Computed values

Ta3Fe [Pm-3n]; r2SCAN meta-GGA; electronic density of states near the Fermi level (within about 0.4 eV): 0.687 states/eV per atom